Computed values

## Al2 Ca1 in R3̄m, rhombohedral
r²SCAN results
remark: doubtful: the k-mesh, or the interpolation on it, may be too coarse
incompressibility: 27 GPa
observed: Al2 Ca1 (Fd-3m): bulk modulus 47 GPa

## Ba2 Ge1 Si1 Sr2 in P4̄m2, tetragonal
PBEsol results
incompressibility: 25 GPa

## CdCrRh2 in P4/mmm
PBEsol results
incompressibility: 206 GPa

## Mo1 Se6 Sn1 Zr1 in P312, trigonal
rev-vdW-DF2 results
incompressibility: 38 GPa

## Be4FeGe in F-43m
BEEF-vdW results
incompressibility: 144 GPa

## Hf2 Sn1 Te6 in C2/m, monoclinic, on the lattice of Hf2VTe6
rVV10 results
incompressibility: 38 GPa

## Cu1 In3 Sr1 in I4mm, tetragonal
HSEsol results
incompressibility: 54 GPa

## C₆H₂Cl₂N₂O in P2₁2₁2₁, orthorhombic
rVV10 results
incompressibility: 14 GPa

## As1 C2 Hf4 In1 in P6̄m2, hexagonal
MACE-MPA-0 (machine-learned potential) results
incompressibility: 146 GPa

## InAl2B2Sb4P in Imm2
MACE-MPA-0 (machine-learned potential) results
incompressibility: 69 GPa

## C4 F4 S3 in P1̄, triclinic
r²SCAN+D3(BJ) results
incompressibility: 9 GPa

## Al1 Cd1 Ga1 Se3 Te1 in P1, triclinic
HSE06 results
remark: doubtful: the result may have an error that comes from the set-up or the analysis
incompressibility: 45 GPa